DFT results

ScPbIO₆ [No. 149]
functional: MACE-MPA-0 (machine-learned potential)
V/N: 15 Å³ per atom